Formula, Space group, Case, Theory, Result
orthorhombic Rb₂HgTe₂, Ibam, -, HSE06, calculated smallest direct gap 2.15 eV
tetragonal In₂SiSe, I-42d, -, r2SCAN+rVV10, atomic volume 28.6 Å³/atom
rhombohedral Nd₂Co₁₃Ru₄ (11-23), R3m, -, r2SCAN, surface energy per unit area 2.02 J m-2
monoclinic Ti₅Al₂ (010), C2/m, -, r2SCAN, vacuum work function 3.72 eV
X2-scandium monosilicate (10-1), -, -, r2SCAN, H₂O adsorption energy at a metal or metalloid cation site -1.16 eV; CO adsorption energy at a metal or metalloid cation site -0.45 eV; relative energy of adsorption ΔEad(CO) − ΔEad(H₂O) at a surface metal or metalloid ion 0.71 eV
Ba9Ca17MgO27, P3m1, -, r2SCAN0, calculated energy gap 4.85 eV
monoclinic silicon(IV) selenide (SiSe₂), P2₁/c, Si-site Mn, "the study of a defect (r2SCAN+rVV10, along one configuration coordinate)", full width at half height of the defect luminescence band at 300 K 0.36 eV; defect electron-phonon coupling strength (Huang-Rhys S) 15.6
orthorhombic La₂NiIr₂, Immm, -, the RPA on formation and cohesion (on r2SCAN's orbitals), random-phase-approximation (RPA) formation energy -0.51 eV atom⁻¹
Lu17Al6OsO36, P1, -, r2SCAN, density 8.82 g/cm³; E_hull (compound itself excluded from the hull) 77 meV/atom; cohesive energy 6.97 eV atom⁻¹
Ba7Sr5Mo4N16, P21, -, r2SCAN, formation enthalpy -1.12 eV atom⁻¹
monoclinic Y₂MoO₆, -, Li in an interstitial position, "the study of a defect (r2SCAN, against HSE06's band edges, with one trapped carrier's self-interaction removed)", "ΔHf of the defect at EF = E_VBM + Eg/2 in its most favorable growth limit 0.34 eV; interstitial incorporation energy of lithium from its elemental phase, with the Fermi level at the centre of the band gap -1.77 eV"
tetragonal Ti₂RhAl (213), I4/mmm, -, r2SCAN, vacuum work function 4.00 eV